Task: estimate the LAK on r²SCAN geometries result for an O atom (bonded to 2 In, 1 Ga and 1 Zn; 3.66 Å from the defect) at an O vacancy (charge 0; the missing O was bonded to 2 In and 1 Ga; nearest metals In at 1.7 Å, In at 1.8 Å, Ga at 2.4 Å, Ga at 3.5 Å and In at 3.7 Å) in amorphous phase of InGaZnO$_4$ (270 K/ps quench) (remark: such values missed their lab check; a learned potential made the glass; includes a lasting rearrangement of the glass).
Answer: ¹⁷O QCC (C_Q) 1.99 MHz